* Ru₂Co in P3̄m1, (0001) slab, 12.6-Å-thick slab: GGA-PBEsol net magnetic moment μ 0.30 μB per atom
* Ag₂InBS₄ in I4̄, (100) slab, 11.1-Å-thick slab: HISS computed smallest valence-to-conduction band gap at the same k-point 2.908 eV
* Ag₂SiSe₃ in Cmc2₁, (100) slab, 18.0-Å-thick slab: GGA-PBEsol CBM depth below vacuum 4.37 eV
* Pu2C3-type Gd₂C₃: r²SCAN density of states within about 0.4 eV of the Fermi energy 0.454 states/eV per atom, degree of spin polarisation around E_F -37.46 %, maximum spin magnetic moment on a single atom 7.000 Bohr magnetons
* RbKCd₂As₂ in P4mm, neutral interstitial Cd (Cdᵢ), 24 atoms per supercell: HSE computed largest energy gap near the Fermi level 0.234 eV, computed electronic gap between occupied and empty levels 0.234 eV
* Sc3Ni3LiZn2Al3 in Imm2: GGA-PBEsol volume per atom 14.3 Å^3/atom
* Y6Rh5Cu in Cmmm, (010) surface, 14.3 Å film: HSE computed bandgap energy 0.00 eV
* MgSn4ZnO6 in Cm: r²SCAN computed smallest valence-to-conduction band gap at the same k-point 1.251 eV